## tetragonal magnesium fluoride, Br on the F site
r2SCAN meta-GGA results
distance from the Br atom to its nearest neighbour, Mg (charge +1): 2.38 Å
displacement of the Br atom from the lattice site (charge +1): 0.12 Å